First-principles data

Compound  Symmetry  Theory  Result
Mg2LiKAs2  No. 129  r2SCAN+rVV10  net magnetic moment μ 0.00 μ_B/atom
Bi2SnSe4  R-3m  rev-vdW-DF2  calculated Eg 0.20 eV
Ni2CaSrO6  No. 156  r2SCAN  volume per atom 11.7 Å³/atom
GaCu2Li  No. 194  r2SCAN  formation energy -0.15 eV/atom